First-principles data

Within DFT-r2SCAN, tetragonal Cs2YbCl4 (cesium ytterbium chloride) (I4/mmm) (+1.5% (001) biaxial strain, out-of-plane dimension fixed) is found to have an energy relative to the unstrained structure of 2.545 meV atom⁻¹ and a mean biaxial stress (tension positive) of 0.727 GPa.

Within DFT-r2SCAN, rhombohedral HgInPTe (R3m) (+3% (10-10) biaxial strain, out-of-plane dimension fixed) is found to have an energy relative to the unstrained structure of 19.71 meV atom⁻¹ and a mean biaxial stress (tension positive) of 3.255 GPa.

monoclinic YInSc2Al2N6 (Cm) (shear strain of +3% between the [001] and [010] directions) was studied in DFT-PBEsol, where its energy relative to the unstrained structure equals 4.916 meV atom⁻¹ and its shear stress τ equals 4.765 GPa.

Within PET-OMat-S (machine-learned potential), cubic Ni3AgN (nickel silver nitride) (Pm-3m) ((001) in-plane biaxial strain of -1.5%) is found to have an energy relative to the unstrained structure of 4.847 meV atom⁻¹ and a mean biaxial stress (tension positive) of -4.842 GPa.

wurtzite CdS ((0001) in-plane biaxial strain of +3%) was studied in Stillinger-Weber (force field), where its energy relative to the unstrained structure equals 18.35 meV atom⁻¹ and its mean biaxial stress (tension positive) equals 3.786 GPa.

Within DFT-HSE06, tetragonal In-Sn compound InSn (P4/mmm) (+2% axial strain along [100] at fixed cross-section) (remark: doubtful) is found to have an energy relative to the unstrained structure of 3.009 meV atom⁻¹.

Within WC, zinc-blende SiGe (F-43m) (+1.5% biaxial strain in the (111) plane, other dimensions held) is found to have an energy relative to the unstrained structure of 6.036 meV atom⁻¹ and a mean biaxial stress (tension positive) of 2.923 GPa.

tetragonal Cd2GeSe4 (I-42m) (+2.4% (001) biaxial strain, out-of-plane dimension fixed) was studied in DFT-r2SCAN, where its energy relative to the unstrained structure equals 6.060 meV atom⁻¹ and its mean biaxial stress (tension positive) equals 1.352 GPa.